Computed values

| formula | case | theory | remark | result |
|---|---|---|---|---|
| an O vacancy near the interface of amorphous SiO2 on amorphous InGaZnO4 | 1.5 Å into the amorphous SiO2 from interface 2, at a site bonded to 2 Si | TASK | one site in one model; one charge is only metastable; includes a wider rearrangement of the stack; not converged with the cell's size; the same calculation in HSE06 missed its lab check | defect level (+2/+1) above E<sub>V</sub> of a-InGaZnO<sub>4</sub> 3.95 eV |
| copper on the gallium site near the interface of a-Al<sub>2</sub>O<sub>3</sub> on a-InGaZnO<sub>4</sub> | d<sub>int</sub> = 1.9 Å (in a-InGaZnO<sub>4</sub>, from interface #1) | TASK | one site in one model; one charge is only metastable; the glass itself may hold the carrier; includes a wider rearrangement of the stack; its depth differs with its charge; the same calculation in HSE06 missed its lab check | defect level (+1/0) above E<sub>V</sub> of a-InGaZnO<sub>4</sub> -0.66 eV |
| O_i point defect near the interface of a-HfO<sub>2</sub> on a-InGaZnO<sub>4</sub> | 0.5 Å into the amorphous HfO2 from interface 1, bonded to 1 O + 1 Zn at charge +2, bonded to 1 Hf + 1 In + 1 Zn at charge -2 | HSE06 | one site in one model; the glass itself may hold the carrier; includes a wider rearrangement of the stack; the defect moves or rebonds away from this site; not converged with the cell's size; its depth differs with its charge; this method missed its lab check | defect level (0/-2) above E<sub>V</sub> of a-InGaZnO<sub>4</sub> 1.96 eV; separation between the amorphous InGaZnO<sub>4</sub> conduction-band edge and the 0/-2 trap level, E<sub>C</sub> − E<sub>t</sub> 0.66 eV; defect level (0/-2) above E<sub>V</sub> of a-HfO<sub>2</sub> 1.68 eV; separation between the amorphous HfO<sub>2</sub> conduction-band edge and the 0/-2 trap level, E<sub>C</sub> − E<sub>t</sub> 3.87 eV |